amorphous InGaZnO4 (cooled at 3 K/ps), O atom (bonded to 3 Ga; 3.03 Å from the defect) at an O vacancy (charge 0; the missing O was bonded to 1 In, 1 Ga and 2 Zn; nearest metals Zn at 1.7 Å, Ga at 1.8 Å, Zn at 2.3 Å, In at 2.4 Å and Zn at 2.9 Å) / HSE06 on r2SCAN geometries (remark: such values missed their lab check; a learned potential made the glass) / quadrupole coupling C_Q of ¹⁷O: 4.74 MHz